RPBE ΔSCF on r²SCAN+rVV10 geometries run on clean Ta(110), surface Ta atom (bonded to 10 Ta, and to 2 Cl of the adsorbate; 0.1 Å above the adsorbate-free surface's top heavy atom) beside the adsorbed product of the step WCl5 → WCl4* + Cl*, coverage = 0.81/nm2 (remark: its lab check passed, but had no case like this; the product may have lower forms) finished: Ta 4f7/2 core-level binding energy relative to E_F (calibrated against one experimental peak) = 22.16 eV, binding energy offset of the tantalum 4f7/2 photoemission peak from the substrate's own peak = 0.59 eV
r²SCAN ΔSCF on r²SCAN+rVV10 geometries run on bare θ-TaN(0001), ending in Ta, surface Ta atom (bonded to 3 N, and to 2 F of the adsorbate; 0.1 Å above the adsorbate-free surface's top heavy atom) beside reacted MoF6 (split into F4Mo (on Ta) and 2 × F (on Ta)), coverage = 1.12/nm2 (remark: its lab check passed, but had no case like this; the surface is metastable, as it has a lower form; its calibration, in a metal, may not carry over; other products may be lower) finished: Ta 4f7/2 core-level binding energy relative to E_F (calibrated against one experimental peak) = 23.28 eV